When an Y-on-Zr substitution in a sheet of ZrSeTe (25% Y) is calculated with PBEsol (remark: doubtful), the electronic DOS in a window of about ±0.4 eV centered on the Fermi energy is 0.230 states/eV per atom.
We ran rSCAN on rhombohedral PdAu [#166] (under +0.8% of biaxial strain in the (0001) plane ({111} on the underlying cubic axes)) (remark: doubtful) and found that its electronic DOS in a window of about ±0.4 eV centered on the Fermi energy is 0.600 states/eV per atom.
When ReMoO6 [P4/mmm] is calculated with r2SCAN, the electronic DOS in a window of about ±0.4 eV centered on the Fermi energy is 0.155 states/eV per atom.
We ran r2SCAN on body-centered cubic Ru and found that its electronic DOS in a window of about ±0.4 eV centered on the Fermi energy is 1.816 states/eV per atom, its C11 is 58.29 GPa, its C12 is 429.5 GPa and its C44 is 183.9 GPa.